[r2SCAN] GaOs₂W (P4/mmm): DOS near E_F (about ±0.2 eV) = 0.496 states/eV per atom, Fermi velocity averaged over the Fermi surface = 6.035 10⁵ m/s, Voigt–Reuss–Hill shear modulus = 124.0 GPa, VRH-averaged elastic modulus E = 328.2 GPa, C11 = 432.1 GPa, C12 = 223.1 GPa
[r2SCAN] CoInPdSb (Pmn2₁): DOS near E_F (about ±0.2 eV) = 0.445 states/eV per atom